Calculated properties

Task: estimate the DFT (r2SCAN) result for the Ga2Ni4Ti3 (11-20) surface (R-3m) (non-spin-polarized).
Answer: surface formation energy 1.83 J/m^2

Q: What does HSE06 with spin-orbit coupling where it matters, averaged at 300 K, over all directions give for Cu2S2SiTe2Zn (C2)?
A: The direction-averaged hole mass from HSE06 is 0.63 m_0.

Task: estimate the r2SCAN+rVV10, against HSE06's band edges result for the point defect Bi_Te in Cd3Te4Zn (I-42m).
Answer: acceptor charge transition level referenced to the VBM 0.77 eV and ionisation energy of the defect's deepest level with respect to the closer band edge 0.77 eV

Q: What does the study of a defect in HSE06 (with r2SCAN's lattice and size correction) give for the point defect Sr_Bi in BiS6Sc3 (P2_1/m)?
A: The HSE06 donor charge transition level below the conduction band minimum is 1.91 eV, the HSE06 defect acceptor level above the VBM is 0.50 eV and the deepest defect transition level measured from the nearer of the VBM and CBM (HSE06) is 0.50 eV.

Task: estimate the DFT (r2SCAN) result for the Cu2SnTe4Tl2 (110) surface (Fmm2).
Answer: ionization energy 5.07 eV

Task: estimate the DFT (r2SCAN) result for Ni6TiW (Pmm2).
Answer: ΔHf -0.25 eV per atom

Q: What does DFT (r2SCAN) give for AlSb3Ti2 (P-4m2)?
A: The net magnetization is 0.00 μB/atom.

Task: estimate the r2SCAN+rVV10 result for the CdHg2SSe2 (310) surface (Cmc2_1).
Answer: surface formation energy 0.33 J/m^2

Q: What does the study of doping limits (r2SCAN, against HSE06's band edges) give for CdO4Sc2 (Fd-3m)?
A: The n-type Fermi-level pinning position below the conduction band edge is 0.80 eV and the p-type doping limit above the VBM is 1.69 eV.

Q: What does hybrid DFT (HSE06) give for CdIn2SnAs4 (I-42m)?
A: The calculated electronic band gap is 0.34 eV.

Task: estimate the DFT-PBEsol result for Fe8Ni (I4/mmm).
Answer: weighted surface energy of the Wulff shape 2.785 J/m^2, flatness of the Wulff construction 1, particle elongation (Gibbs–Wulff construction) 1.01, sphericity of the equilibrium crystal shape 0.96 and formation energy of a 5-nanometer particle 0.299 eV per atom

Task: estimate the the study of a defect (r2SCAN+rVV10, along one configuration coordinate) result for the point defect Cu_Hg in Cd2HgSe3 (Cc).
Answer: FWHM of the defect emission band at 300 K 0.21 eV

Task: estimate the DFT (r2SCAN) result for the Ni27Si26Zn (110) surface (Pm-3m) (non-spin-polarized).
Answer: surface formation energy 0.61 J/m^2

Q: What does hybrid DFT (HSE06) give for rhombohedral PZO (R3m)?
A: The calculated electronic band gap is 4.18 eV.

Task: estimate the the study of adsorption in HSE06+D4 (starting from r2SCAN's structures) result for the BaCaGa4O8 (110) surface (Imm2).
Answer: F* adsorption energy ΔE_ads (hybrid DFT, HSE06+D4) 0.076 eV

Task: estimate the band alignment (HSE06, as a correction to r2SCAN) result for the HfNdO6Sb (11-22) surface (P312) (remark: about 1.9 eV less on a face of like energy; 4f levels left out).
Answer: HSE06 VBO for holes coming from cubic SiC 1.17 eV and minimum band offset relative to cubic SiC at the most stable surface (HSE06) 1.17 eV

Q: What does r2SCAN+D4 give for TaSe5 (Cmcm) (no spin)?
A: The ΔHf is -0.44 eV per atom.

Q: What does hybrid DFT (HSE06) give for Cd2CuGaSe4 (I-42m)?
A: The ΔHf is -0.68 eV per atom.

Task: estimate the DFT (r2SCAN) result for In3Pd4Sc (I4/mmm).
Answer: ΔHf -0.73 eV per atom

Q: What does DFT (r2SCAN) give for O14SnTi3Y4 (R-3m)?
A: The depth of the hole polaron level is 1.75 eV and the hole self-trapping energy is 0.62 eV.

Q: What does DFT (r2SCAN) give for AgAl3As2Se2 (P-4m2)?
A: The hydrogenic donor binding energy is 27.9 meV, the donor Bohr radius is 28.0 Å and the total (electronic + ionic) dielectric constant ε0 for screening of a point charge is 9.2.

Q: What does DFT (r2SCAN) give for NiO4V (Cmcm)?
A: The volume per atom is 11.0 Å³ per atom.

Q: What does DFT (r2SCAN) give for Sb in dilute solid solution in Hf4N4Sc (I4/m)?
A: The E_sol(Sb) is 3.87 eV, the Sb solution enthalpy at saturation is 4.97 eV and the change in crystal volume on incorporating a single antimony impurity is 14.6 Å³.

Task: estimate the the study of adsorption in HSE06+D4 (starting from r2SCAN+rVV10's structures) result for the MgTe4Zn3 (102) surface (I-42m).
Answer: O* adsorption energy ΔE_ads (hybrid DFT, HSE06+D4) 1.51 eV, S* adsorption energy ΔE_ads (hybrid DFT, HSE06+D4) 0.26 eV and oxygen adsorption energy minus sulfur adsorption energy using HSE06 with the D4 dispersion correction 1.249 eV